Computed values

1. In2Zn2Rh3 (C2/m): r2SCAN E_f -0.38 eV/atom
2. Sn2Ga3AuCa3 (P-62m): r2SCAN E_f -0.60 eV/atom
3. PdNiBaO4 (Imma): r2SCAN+U E_f -1.40 eV/atom
4. Ag3Te2 (P4mm): r2SCAN+rVV10 E_f -0.03 eV/atom
5. β-MoGe2 (I4/mmm): r2SCAN E_f -0.10 eV/atom
6. Cs3AsTe3 (C2/m): r2SCAN+rVV10 E_f -0.89 eV/atom
7. YFe4B (P6/mmm): r2SCAN E_f -0.16 eV/atom
8. Ba5Al2Sn5 (C2/m): r2SCAN E_f -0.61 eV/atom